Calculated properties

ordered Hf0.25Zr0.75S1.75Se0.25 in P3m1, Nb substitutional on Zr (Nb_Zr) (site 1 of 3), 1-in-9 replacement
functional: r²SCAN+D3(BJ)
remark: doubtful
net spin moment of the cell: 0.980 μB

KCeSiS4 in P2_1, P substitutional on S (P_S) (site 2 of 4), doped with 12.5% phosphorus
functional: r²SCAN
net spin moment of the cell: 1 μB
largest spin moment on one atom: 0.671 μB

ordered Rb0.5K0.5SrI3 in R3, Te substitutional on I (Te_I) (site 1 of 2), 1-in-18 replacement
functional: PBEsol
net spin moment of the cell: 1 μB
largest spin moment on one atom: 0.647 μB

delafossite YCuO2 in R-3m, Co substitutional on Cu (Co_Cu), 1-in-7 replacement
functional: HLE17
net spin moment of the cell: 1.997 μB
largest spin moment on one atom: 1.973 μB